First-principles data

crystal; symmetry; system; functional; result
Ru₂HfGe; #225; -; r2SCAN+SOC; D(E) averaged from about 0.2 eV below to about 0.2 eV above EF 0.082 states/eV per atom
ZnAu₂Sr; #166; -; HSE03+SOC; "D(E) averaged from about 0.2 eV below to about 0.2 eV above EF 0.362 states/eV per atom; avg. Fermi velocity vF 8.454 10⁵ m/s"
B19 IrW; #51; biaxial ε∥ = +0.8%, (001) plane; r2SCAN+SOC; "D(E) averaged from about 0.2 eV below to about 0.2 eV above EF 0.595 states/eV per atom; avg. Fermi velocity vF 5.381 10⁵ m/s; strain energy 4.438 meV/atom; average in-plane stress (σxx + σyy)/2 (tensile > 0) 5.911 GPa"
dititanium nitride; #164; +2.4% shear deformation between [112̄0] and [11̄00]; HSE06; "D(E) averaged from about 0.2 eV below to about 0.2 eV above EF 0.676 states/eV per atom; avg. Fermi velocity vF 3.137 10⁵ m/s; strain energy 4.019 meV/atom; shear stress τ 4.244 GPa"
Zr3Ti3SiAs2; P-62m; -; PBEsol; "D(E) averaged from about 0.2 eV below to about 0.2 eV above EF 0.411 states/eV per atom; G_Hill 89.91 GPa; Young's modulus E in the Hill approximation 224.8 GPa; elastic stiffness c11 263.5 GPa; elastic stiffness c12 94.45 GPa; elastic stiffness c13 98.26 GPa"
Al₄CuRh₃; #123; -; optPBE-vdW; D(E) averaged from about 0.2 eV below to about 0.2 eV above EF 0.239 states/eV per atom
Ir₃V; #59; -; LDA; "D(E) averaged from about 0.2 eV below to about 0.2 eV above EF 0.578 states/eV per atom; energy relative to the P63/mmc phase 51.09 meV/atom"
CuAgO₂; #47; -; HSE06; "D(E) averaged from about 0.2 eV below to about 0.2 eV above EF 0.347 states/eV per atom; avg. Fermi velocity vF 3.304 10⁵ m/s"
In₂Zn₂PtPdTi₂; #115; -; AM05; D(E) averaged from about 0.2 eV below to about 0.2 eV above EF 0.527 states/eV per atom
NbW2MoC4; Cmm2; -; LDA; D(E) averaged from about 0.2 eV below to about 0.2 eV above EF 0.369 states/eV per atom
TiBaAs₂; #194; using the BaHfAs₂ cell parameters; r2SCAN+SOC; D(E) averaged from about 0.2 eV below to about 0.2 eV above EF 0.253 states/eV per atom
PbBe₂SiP₄; #82; using the Be₂GeSiP₄ cell parameters; PBEsol; D(E) averaged from about 0.2 eV below to about 0.2 eV above EF 0.033 states/eV per atom
MgCu2Zn; Fm-3m; -; r²SCAN; "D(E) averaged from about 0.2 eV below to about 0.2 eV above EF 0.252 states/eV per atom; avg. Fermi velocity vF 12.74 10⁵ m/s"
Ba3Sr; Pmm2; -; PBEsol; "D(E) averaged from about 0.2 eV below to about 0.2 eV above EF 1.550 states/eV per atom; avg. Fermi velocity vF 2.099 10⁵ m/s; direction-averaged Drude plasma frequency 1.892 eV; directionally averaged resistivity–mean free path product 35.16 10⁻¹⁶ Ω m²"
ZnIrHfMg; #216; -; r²SCAN; "D(E) averaged from about 0.2 eV below to about 0.2 eV above EF 0.511 states/eV per atom; avg. Fermi velocity vF 5.210 10⁵ m/s; direction-averaged Drude plasma frequency 4.831 eV; directionally averaged resistivity–mean free path product 11.44 10⁻¹⁶ Ω m²"
ScCo2ZnGe2; P-3m1; -; TPSS; D(E) averaged from about 0.2 eV below to about 0.2 eV above EF 0.606 states/eV per atom